At the DFT (r2SCAN) level, the (110) surface of MnFe2Ge3 (space group Cmmm) shows a work function φ of 4.56 eV.
At the DFT (r2SCAN) level, the (010) surface of Ba2ReN3 (space group Cmce) shows a work function φ of 2.32 eV.
According to r2SCAN+rVV10, the (10-14) surface plane of bismuth indium telluride (BiInTe2) (space group R-3m) has a work function φ of 4.04 eV.
According to DFT (r2SCAN), the (001) surface plane of calcium nickel boride (CaNi5B2) (space group Immm) (nonmagnetic calculation) has a work function φ of 3.03 eV.
According to DFT (r2SCAN), the (10-1) surface plane of nickel vanadium oxide (NiV9O15) (space group P-1) has a work function φ of 3.51 eV.
At the DFT-PBEsol level, the (210) surface plane of inverse Heusler Fe2CoSi (space group F-43m) shows a work function φ of 4.50 eV.
According to r2SCAN+rVV10, the (010) surface of HfTa2C3 (space group Immm) has a work function φ of 3.41 eV.
At the DFT (r2SCAN) level, the (10-12) surface plane of lanthanum palladium antimonide (LaPdSb) (space group P6_3/mmc) shows a work function φ of 3.23 eV.